- GaB4P5 (Cm), +3.6% shear strain between [001] and [010]: PBE average nearest-neighbour interatomic distance 2.006 angstrom, min. B–1NN distance 1.961 angstrom, longest center-to-vertex distance in the B coordination polyhedron 2.031 angstrom
- MgInAlO<sub>4</sub> (Imma), +2% strain along [001], no Poisson relaxation: PBEsol average nearest-neighbour interatomic distance 1.992 angstrom, min. Al–1NN distance 1.942 angstrom, longest center-to-vertex distance in the Al coordination polyhedron 1.993 angstrom
- InGa7Se7S (P3m1), +0.75% shear strain between [1-100] and [0001]: r²SCAN+D3(BJ) average nearest-neighbour interatomic distance 2.457 angstrom, min. S–1NN distance 2.385 angstrom, longest center-to-vertex distance in the S coordination polyhedron 2.385 angstrom
- Pd<sub>3</sub>Au<sub>3</sub>Sn<sub>2</sub> (Pmm2), -2.4% biaxial strain parallel to (001), zero out-of-plane strain: r2SCAN average nearest-neighbour interatomic distance 2.802 angstrom, min. Pd–1NN distance 2.776 angstrom, longest center-to-vertex distance in the Pd coordination polyhedron 2.948 angstrom
- Ga<sub>2</sub>AlAs<sub>3</sub> (P3m1), keeping the Ga<sub>2</sub>AlP<sub>3</sub> lattice: PBEsol average nearest-neighbour interatomic distance 2.358 angstrom, average distance from the As site to its 4 nearest neighbors 2.360 angstrom
- ZrMoS<sub>4</sub> (P-6m2), -2.4% biaxial strain parallel to (0001), zero out-of-plane strain: PBE+D3(BJ) average nearest-neighbour interatomic distance 2.464 angstrom, min. Zr–1NN distance 2.506 angstrom, longest center-to-vertex distance in the Zr coordination polyhedron 2.506 angstrom
- WMoN<sub>2</sub> (P-3m1), [0001], [11-20] shear strain component = +1.8%: PBEsol average nearest-neighbour interatomic distance 2.150 angstrom, min. N–1NN distance 2.148 angstrom, longest center-to-vertex distance in the N coordination polyhedron 2.190 angstrom
- titanium(III) oxychloride (TiOCl), 2D sheet, under an in-plane biaxial strain of -1.2%: PBEsol average nearest-neighbour interatomic distance 2.112 angstrom, distance between the outermost atomic planes 4.995 angstrom, min. Cl–1NN distance 2.389 angstrom, longest center-to-vertex distance in the Cl coordination polyhedron 2.389 angstrom
- h-boron nitride, +3% strain along [1-100], no Poisson relaxation: rev-vdW-DF2 average nearest-neighbour interatomic distance 1.465 angstrom, min. B–1NN distance 1.465 angstrom, longest center-to-vertex distance in the B coordination polyhedron 1.487 angstrom
- WMoC2 (Pmm2), +1.12% shear strain between [100] and [010]: PBEsol average nearest-neighbour interatomic distance 2.177 angstrom, min. Mo–1NN distance 2.178 angstrom, longest center-to-vertex distance in the Mo coordination polyhedron 2.199 angstrom
- ScGa2BN4 (P3m1), on the lattice of ScAl2BN4: r2SCAN average nearest-neighbour interatomic distance 1.791 angstrom, average distance from the Ga site to its 4 nearest neighbors 1.907 angstrom
- Rb<sub>2</sub>Pd<sub>3</sub>Se<sub>4</sub> (Fddd), +1.5% biaxial strain parallel to (001), zero out-of-plane strain: PBEsol average nearest-neighbour interatomic distance 2.720 angstrom, min. Se–1NN distance 2.458 angstrom, longest center-to-vertex distance in the Se coordination polyhedron 2.466 angstrom
- MoSSe (P6<sub>3</sub>mc), +2.4% biaxial strain parallel to (0001), zero out-of-plane strain: PBE+D3(BJ) average nearest-neighbour interatomic distance 2.462 angstrom, min. Se–1NN distance 2.539 angstrom, longest center-to-vertex distance in the Se coordination polyhedron 2.539 angstrom
- MnFePd<sub>6</sub> (P4/mmm), keeping the MnFeNi<sub>6</sub> lattice: PBEsol average nearest-neighbour interatomic distance 2.474 angstrom, average distance from the Pd site to its 12 nearest neighbors 2.479 angstrom
- WAsBr, 2D sheet, under an in-plane biaxial strain of +0.5%: r2SCAN average nearest-neighbour interatomic distance 2.586 angstrom, distance between the outermost atomic planes 3.513 angstrom, min. W–1NN distance 2.568 angstrom, longest center-to-vertex distance in the W coordination polyhedron 2.621 angstrom
- CoRu (R-3m), keeping the CoFe lattice: PBEsol average nearest-neighbour interatomic distance 2.473 angstrom, average distance from the Ru site to its 12 nearest neighbors 2.477 angstrom
- SnSiO<sub>4</sub> (C222<sub>1</sub>), keeping the GeSiO<sub>4</sub> lattice: PBE average nearest-neighbour interatomic distance 1.699 angstrom, average distance from the Sn site to its 4 nearest neighbors 1.952 angstrom
- Ge<sub>2</sub>As<sub>2</sub>STe<sub>4</sub> (Cm), keeping the Ge<sub>2</sub>Sb<sub>2</sub>STe<sub>4</sub> lattice: PBE average nearest-neighbour interatomic distance 2.596 angstrom, average distance from the As site to its 6 nearest neighbors 3.023 angstrom
- ottemannite tin sesquisulfide (Pnma), +3% biaxial strain parallel to (010), zero out-of-plane strain: rVV10 average nearest-neighbour interatomic distance 2.619 angstrom, min. Sn–1NN distance 2.569 angstrom, longest center-to-vertex distance in the Sn coordination polyhedron 3.521 angstrom
- CuPt-ordered In2PAs (R3m), +1% uniaxial strain along [0001], other dimensions held: PBEsol average nearest-neighbour interatomic distance 2.580 angstrom, min. P–1NN distance 2.562 angstrom, longest center-to-vertex distance in the P coordination polyhedron 2.579 angstrom
- Fe<sub>2</sub>PtPd<sub>2</sub>Ni<sub>3</sub> (Pmm2), keeping the Fe<sub>2</sub>CoPd<sub>2</sub>Ni<sub>3</sub> lattice: PBE average nearest-neighbour interatomic distance 2.511 angstrom, average distance from the Pt site to its 12 nearest neighbors 2.656 angstrom
- LaYAl<sub>2</sub>O<sub>6</sub> (I-42m), +2.4% biaxial strain parallel to (001), zero out-of-plane strain: PBEsol average nearest-neighbour interatomic distance 2.015 angstrom, min. Y–1NN distance 2.344 angstrom, longest center-to-vertex distance in the Y coordination polyhedron 2.692 angstrom
- Te<sub>2</sub>SnO<sub>6</sub> (P2<sub>1</sub>/c), keeping the Te<sub>2</sub>TiO<sub>6</sub> lattice: PBEsol average nearest-neighbour interatomic distance 1.918 angstrom, average distance from the Sn site to its 6 nearest neighbors 2.056 angstrom
- Ca2CuO3 (Immm), +2.4% shear strain between [001] and [100]: r2SCAN average nearest-neighbour interatomic distance 2.053 angstrom, min. O–1NN distance 1.896 angstrom, longest center-to-vertex distance in the O coordination polyhedron 1.943 angstrom